First-principles data

According to r2SCAN, CaZn4O5 (C2/m) has an average electron effective mass of 0.25 m0.
According to r2SCAN, SrCaZn2Te2O10 (C2) has an average electron effective mass of 0.37 m0.
According to r2SCAN, BaAs2B2O7 (R32) has an average electron effective mass of 0.90 m0.
According to revTPSS, Li2ThGeSe2S2 (P2/m) has an average electron effective mass of 0.63 m0.
At the PBEsol level, CdZn3O4 (R-3m) (remark: doubtful: the gap is so narrow that the bands may be inverted) shows an average electron effective mass of 0.15 m0.
At the PBEsol level, Y4GaN5 (C2/m) shows an average electron effective mass of 0.24 m0.
At the MS-PBEl level, Rb2SeO2F4 (I4/mmm) shows an average electron effective mass of 1.28 m0.
At the HSE06 level, Zn6SeTe5 (Pmm2) shows an average electron effective mass of 0.12 m0.
According to HLE17, BaMg2S3 (P-3m1) has an average electron effective mass of 0.63 m0.
According to LDA, Ba3CdO4 (Cmmm) has an average electron effective mass of 0.32 m0.
According to HSE06, Li2CaTiO4 (I-42m) has an average electron effective mass of 5.28 m0.
According to LDA, SrMg2SbBi (P3m1) has an average electron effective mass of 0.29 m0.
At the LDA level, SnGeSi4 (Imm2) (remark: doubtful: the gap is so narrow that the bands may be inverted) shows an average electron effective mass of 0.27 m0.
According to PBEsol, Cs4RbCuO2Se (P4/mmm) has an average electron effective mass of 0.46 m0.
At the r2SCAN level, Ga4SiGe3O14 (R-3m) shows an average electron effective mass of 0.26 m0.
According to r2SCAN, LiFeZrSnO6 (R3) (remark: not the ground state) has an average electron effective mass of 3.52 m0.
At the r2SCAN level, CaFeOS (P2_1) (remark: doubtful) shows an average electron effective mass of 3.03 m0.
At the r2SCAN level, BaCa2Mg6Sb6 (P-31m) shows an average electron effective mass of 0.32 m0.
At the HSE06 level, BeZn2HgTe4 (P-42m) (remark: doubtful) shows an average electron effective mass of 0.15 m0.
According to HLE17, Sr6GeO8 (Fm-3m) has an average electron effective mass of 0.48 m0.
At the r2SCAN level, NaGaGeSe4 (I-4) shows an average electron effective mass of 0.37 m0.
At the r2SCAN level, CsK2Br3 (P-3m1) shows an average electron effective mass of 0.39 m0.
According to r2SCAN, CdInAlTe4 (I-4) has an average electron effective mass of 0.17 m0.
According to PBEsol, Sr3AlPO3 (P6_3/mmc) has an average electron effective mass of 0.19 m0.